Simulation summary

Crystal	System	Method	Remark	Result
HfO₂(1̄11) (monoclinic), bare then modified, O ⟶ 2 Br at 5.3 nm⁻²	recoil ejection of HfBr2 from the surface, kick along the outward normal to the group HfBr2 as a whole, which has 3 Hf-Br and 1 Hf-O bonds to the surface and whose Hf lies 2.07 Å below the highest atom, 1.31 nm² cell at 0 K, one trajectory after a recoil of 12.2 eV, the departing fragment being the kicked atoms with any ligands that hung on them, less any that have broken away	r²SCAN molecular dynamics	may be off, as the trajectory didn't conserve energy well	surface-normal kinetic energy of the escaping fragment at 220.09 fs 2.05 eV; surface-normal kinetic energy of the escaping fragment at 272.49 fs 1.24 eV; surface-normal kinetic energy of the escaping fragment at 326.73 fs 1.99 eV
fluorinated α-Al2O3(0001), with 15.3 bridging F per nm², then modified (O replaced by 2 F: 0.7 per nm²)	recoil ejection of AlF from the surface, kick along the outward normal to the group AlF as a whole with ligands that it shared with its neighbours, which has 2 Al-O, 3 Al-F and 1 F-Al bonds to the surface and whose Al lies 3.50 Å below the highest atom, 1.37 nm² cell at 0 K, one trajectory after a recoil of 13.75 eV, the departing fragment being the kicked atoms with any ligands that hung on them, less any that have broken away	r²SCAN molecular dynamics	may be off, as the trajectory didn't conserve energy well	surface-normal kinetic energy of the escaping fragment at 81.6 fs 2.33 eV; surface-normal kinetic energy of the escaping fragment at 102.02 fs 0.91 eV; surface-normal kinetic energy of the escaping fragment at 131.64 fs 0.68 eV; surface-normal kinetic energy of the escaping fragment at 165.58 fs 0.37 eV; surface-normal kinetic energy of the escaping fragment at 365.52 fs 0.20 eV
Si(111), with one H on each top Si atom, then modified (added HCl: 2.6 per nm²)	recoil ejection of Si from the surface, kick along the outward normal to the Si atom and not to its ligands, which has 1 Si-Si and 3 Si-Cl bonds to the surface or its ligands and lies 0.82 Å below the highest atom, 1.15 nm² cell at 0 K, one trajectory after a recoil of 4.707 eV, the departing fragment being the kicked atoms with any ligands that hung on them, less any that have broken away	r²SCAN molecular dynamics	-	surface-normal kinetic energy of the escaping fragment at 49.21 fs 0.68 eV
Mo(110), with half a layer of O in threefold hollows (2×1), then modified (added F: 7.2 per nm²)	recoil ejection of MoO from the surface, kick along the outward normal to the group MoO as a whole with ligands that it shared with its neighbours, which has 10 Mo-Mo, 1 Mo-F, 1 Mo-O and 2 O-Mo bonds to the surface and whose Mo lies 1.42 Å below the highest atom, 1.12 nm² cell at 0 K, one trajectory after a recoil of 15.35 eV, the departing fragment being the kicked atoms with any ligands that hung on them, less any that have broken away	r²SCAN molecular dynamics	-	surface-normal kinetic energy of the escaping fragment at 10.19 fs 12.32 eV; surface-normal kinetic energy of the escaping fragment at 22 fs 8.84 eV; surface-normal kinetic energy of the escaping fragment at 36.86 fs 7.81 eV; surface-normal kinetic energy of the escaping fragment at 50.81 fs 6.56 eV; surface-normal kinetic energy of the escaping fragment at 65.5 fs 4.99 eV; surface-normal kinetic energy of the escaping fragment at 84.01 fs 3.63 eV
(0001) surface of β-Si₃N₄ bearing 6.0 F and 6.0 NH per nm²	recoil ejection of SiF from the surface, kick along the outward normal to the group SiF as a whole, which has 3 Si-N bonds to the surface and whose Si lies 1.28 Å below the highest atom, 1.50 nm² cell at 0 K, one trajectory after a recoil of 21.86 eV, the departing fragment being the kicked atoms with any ligands that hung on them, less any that have broken away	r²SCAN molecular dynamics	-	surface-normal kinetic energy of the escaping fragment at 5.73 fs 19.37 eV; surface-normal kinetic energy of the escaping fragment at 11.63 fs 14.99 eV; surface-normal kinetic energy of the escaping fragment at 19.05 fs 10.27 eV; surface-normal kinetic energy of the escaping fragment at 27.44 fs 6.91 eV; surface-normal kinetic energy of the escaping fragment at 37.19 fs 4.33 eV; surface-normal kinetic energy of the escaping fragment at 52.19 fs 1.95 eV